Calculated properties

compound & method & energy relative to the P43212 structure [meV/atom] \\
\hline
diamond-cubic germanium & PET-OMat-S (machine-learned potential) & -132.1 \\